First-principles data

AM05 predicts that the (11-20) rhombohedral Pt2PdGe4 surface (space group R-3m) (9.9 Å slab) has a density of states N(E) averaged over approximately EF ± 0.2 eV of 0.409 states/eV per atom.
LDA predicts that the (10-11) hexagonal ScCr6Ge6 surface (space group P6/mmm) (11.5 Å slab) (remark: doubtful: the cells may be in different spin or electronic states, so their differences needn't come from the stated change) has a density of states N(E) averaged over approximately EF ± 0.2 eV of 0.841 states/eV per atom.
HSE06 gives the (11-20) surface of Ti3VC2P2 (space group P3m1) (7.8 Å film) a density of states N(E) averaged over approximately EF ± 0.2 eV of 0.253 states/eV per atom.
vdW-DF2 gives the (11-20) surface of Zr4AsN2S (space group P-6m2) (5.1 Å film) a density of states N(E) averaged over approximately EF ± 0.2 eV of 0.399 states/eV per atom.
HSE06 gives the (100) orthorhombic Ca3Ag2Zn surface (space group Cmmm) (5.1 Å slab) a density of states N(E) averaged over approximately EF ± 0.2 eV of 0.652 states/eV per atom.
LDA predicts that the (11-20) hexagonal YZrB4 surface (space group P6/mmm) (9.6 Å slab) has a density of states N(E) averaged over approximately EF ± 0.2 eV of 0.376 states/eV per atom.
r2SCAN predicts that the (010) orthorhombic LaIrAuAl5 surface (space group Imm2) (11.0 Å slab) has a density of states N(E) averaged over approximately EF ± 0.2 eV of 0.383 states/eV per atom.
PBEsol predicts that the (001) orthorhombic Hf5Ru6Sn surface (space group Immm) (13.6 Å slab) has a density of states N(E) averaged over approximately EF ± 0.2 eV of 0.545 states/eV per atom.